We ran DFT (PBEsol) on NiSi2 [Fm-3m, No. 225] (cubic fluorite phase, [110] tensile loading, zero lateral and shear stresses) (remark: not checked against measurements; in r2SCAN an instability sets in before the peak) and found that its engineering strain at the peak of the tensile stress–strain curve is 22.5 %. We ran RPBE on Co [Fm-3m, No. 225] (stretched along [111], otherwise unconstrained) (remark: not checked against measurements; the functionals may not fail in the same way; in PBEsol an instability sets in before the peak) and found that its engineering strain at the peak of the tensile stress–strain curve is 25 %. When In2O3 [Ia-3] (bixbyite-type structure, in tension along [111], other stresses relaxed) is calculated with DFT (r2SCAN) (remark: not checked against measurements; earlier instabilities weren't tested), the engineering strain at the peak of the tensile stress–strain curve is 13.3 %. We ran DFT (r2SCAN) on TiSi2 [P6222, No. 180] (C40 structure, uniaxial tension along [0001], all other stress components relaxed) (remark: not checked against measurements; in r2SCAN an instability sets in before the peak) and found that its engineering strain at the peak of the tensile stress–strain curve is 20 %. We ran rev-vdW-DF2 on WS2 [P63/mmc, No. 194] (2H structure, tensile strain applied along [10-10], other strain components free to relax) (remark: not checked against measurements) and found that its engineering strain at the peak of the tensile stress–strain curve is 27.5 %. When Mo3Al [Pm-3n] (Cr3Si-type structure, in tension along [100], other stresses relaxed) is calculated with DFT (r2SCAN) (remark: not checked against measurements; in r2SCAN an instability sets in before the peak), the engineering strain at the peak of the tensile stress–strain curve is 27.5 %. We ran DFT (r2SCAN) on ScN [Fm-3m, No. 225] (stretched along [111], otherwise unconstrained) (remark: not checked against measurements; in r2SCAN an instability sets in before the peak) and found that its engineering strain at the peak of the tensile stress–strain curve is 37.5 %. When BN [P63mc, No. 186] (WZ, [10-10] tension, other σij = 0) is calculated with DFT (r2SCAN) (remark: not checked against measurements), the engineering strain at the peak of the tensile stress–strain curve is 11.2 %. We ran DFT (PBEsol) on Nb [Im-3m, No. 229] (stretched along [111], otherwise unconstrained) (remark: not checked against measurements; in r2SCAN an instability sets in before the peak) and found that its engineering strain at the peak of the tensile stress–strain curve is 35 %. When InP [P63mc] (wurtzite structure, in tension along [0001], other stresses relaxed) is calculated with DFT (r2SCAN) (remark: not checked against measurements), the engineering strain at the peak of the tensile stress–strain curve is 16 %.